Within ωB97M-V/C-PCM//B3LYP-D4, the process HF + Sn(OH)₃(OSnF(OH)₂) → SnF₂(OH)₂ + Sn(OH)₄ in the aqueous phase (pure water as a continuum only, non-dissociated solutes at 1 mol/L) (remark: checked against only a few measurements) is found to have a G(products) − G(reactants) at 25 °C of -19.9 kJ/mol.
Within ωB97M-V/C-PCM//B3LYP-D4, the conversion of NH₃ and SiF₂(OH)(OSiH₃) to SiF₂(OH)(NH₂) and SiH₃(OH) in an aqueous medium (pure water as a continuum only, non-dissociated solutes at 1 mol/L) (remark: checked against only a few measurements) is found to have a G(products) − G(reactants) at 25 °C of 44.7 kJ/mol.
the aqueous reaction H2O + SiH2(OH)(GeH3) → SiH2(OH)2 + GeH4 (undissociated molecules at 1 mol/L in pure water, no explicit solvent) was studied in ωB97M-V/C-PCM//B3LYP-D4 (remark: checked against only a few measurements), where its G(products) − G(reactants) at 25 °C equals -106.4 kJ/mol.
Within LC-ωPBE-D3(BJ)/SMD//B3LYP-D4, the conversion of Si(CH₃)₂(NH₂)(NHSiH₃) and H₂O to Si(OH)(CH₃)₂(NH₂) and SiH₃(NH₂) in an aqueous medium (pure water as a continuum only, non-dissociated solutes at 1 mol/L) (remark: checked against only a few measurements) is found to have a G(products) − G(reactants) at 25 °C of -37.1 kJ/mol.